DFT results

According to r²SCAN+U, NaPu₂F₈ in P1̄ has a Pu 6d PDOS at EF (states/eV/Pu atom) of 0.010, a Pu 5f PDOS at EF (states/eV/Pu atom) of 3.32 and a F 2p PDOS at EF (states/eV/F atom) of 0.038.
According to r²SCAN, MgHfPt in P4/nmm has a Hf 5d PDOS at EF (states/eV/Hf atom) of 0.96 and a Pt 5d PDOS at EF (states/eV/Pt atom) of 0.15.
At the r²SCAN+rVV10 level, InSbTe₂ in R3m shows an In 5s PDOS at EF (states/eV/In atom) of 0.010, an In 5p PDOS at EF (states/eV/In atom) of 0.069, a Sb 5s PDOS at EF (states/eV/Sb atom) of 0.004, a Sb 5p PDOS at EF (states/eV/Sb atom) of 0.058, a Te 5s PDOS at EF (states/eV/Te atom) of 0.004 and a Te 5p PDOS at EF (states/eV/Te atom) of 0.018.
At the r²SCAN level, Cu2Ag3In4 in C2/m shows a Cu 3d PDOS at EF (states/eV/Cu atom) of 0.073, an Ag 4d PDOS at EF (states/eV/Ag atom) of 0.047, an In 5s PDOS at EF (states/eV/In atom) of 0.094 and an In 5p PDOS at EF (states/eV/In atom) of 0.39.
According to r²SCAN, Yb₂Ga in Pnma has an Yb 5d PDOS at EF (states/eV/Yb atom) of 0.61, an Yb 4f PDOS at EF (states/eV/Yb atom) of 1.29, a Ga 4s PDOS at EF (states/eV/Ga atom) of 0.013 and a Ga 4p PDOS at EF (states/eV/Ga atom) of 0.92.
At the r²SCAN level, Li2ZnGe in P63/mmc shows a Zn 3d PDOS at EF (states/eV/Zn atom) of 0.007, a Ge 4s PDOS at EF (states/eV/Ge atom) of 0.002 and a Ge 4p PDOS at EF (states/eV/Ge atom) of 0.19.
At the r²SCAN level, ScFeCoB₂ in I4̄m2 shows a Sc 3d PDOS at EF (states/eV/Sc atom) of 0.41, a Fe 3d PDOS at EF (states/eV/Fe atom) of 0.43, a Co 3d PDOS at EF (states/eV/Co atom) of 0.56 and a B 2p PDOS at EF (states/eV/B atom) of 0.19.
According to r²SCAN, Fe3Ni in P4/mmm has a Fe 3d PDOS at EF (states/eV/Fe atom) of 0.60 and a Ni 3d PDOS at EF (states/eV/Ni atom) of 0.32.
At the r²SCAN level, Sc₄Hf₃TiN₈ in R3̄m shows a Sc 3d PDOS at EF (states/eV/Sc atom) of 0.29, a Hf 5d PDOS at EF (states/eV/Hf atom) of 0.35, a Ti 3d PDOS at EF (states/eV/Ti atom) of 1.16 and a N 2p PDOS at EF (states/eV/N atom) of 0.084.
At the r²SCAN level, SrAg₂In₃ in C2/m shows a Sr 4d PDOS at EF (states/eV/Sr atom) of 0.38, an Ag 4d PDOS at EF (states/eV/Ag atom) of 0.049, an In 5s PDOS at EF (states/eV/In atom) of 0.060 and an In 5p PDOS at EF (states/eV/In atom) of 0.38.
At the r²SCAN level, Zr2PdSi2 in C2/m shows a Zr 4d PDOS at EF (states/eV/Zr atom) of 0.75, a Pd 4d PDOS at EF (states/eV/Pd atom) of 0.18 and a Si 3p PDOS at EF (states/eV/Si atom) of 0.13.
According to r²SCAN, WCo₂Ni₆ in C2/m has a W 5d PDOS at EF (states/eV/W atom) of 0.70, a Co 3d PDOS at EF (states/eV/Co atom) of 1.05 and a Ni 3d PDOS at EF (states/eV/Ni atom) of 0.85.
At the r²SCAN level, Nb₃GaSi in Cmmm shows a Nb 4d PDOS at EF (states/eV/Nb atom) of 0.51, a Ga 4s PDOS at EF (states/eV/Ga atom) of 0.005, a Ga 4p PDOS at EF (states/eV/Ga atom) of 0.092 and a Si 3p PDOS at EF (states/eV/Si atom) of 0.050.
At the r²SCAN+rVV10 level, BaLaTe4 in C2/m shows a Ba 5d PDOS at EF (states/eV/Ba atom) of 0.075, a La 5d PDOS at EF (states/eV/La atom) of 0.093, a La 4f PDOS at EF (states/eV/La atom) of 0.057, a Te 5s PDOS at EF (states/eV/Te atom) of 0.012 and a Te 5p PDOS at EF (states/eV/Te atom) of 0.46.
At the r²SCAN+rVV10 level, CsYbGaS3 in Cmcm shows an Yb 5d PDOS at EF (states/eV/Yb atom) of 0.042, an Yb 4f PDOS at EF (states/eV/Yb atom) of 2.76, a Ga 4s PDOS at EF (states/eV/Ga atom) of 0.14, a Ga 4p PDOS at EF (states/eV/Ga atom) of 0.090 and a S 3p PDOS at EF (states/eV/S atom) of 0.048.
At the r²SCAN level, SrPd₄In₆ in I4̄2m shows a Sr 4d PDOS at EF (states/eV/Sr atom) of 0.54, a Pd 4d PDOS at EF (states/eV/Pd atom) of 0.19, an In 5s PDOS at EF (states/eV/In atom) of 0.069 and an In 5p PDOS at EF (states/eV/In atom) of 0.61.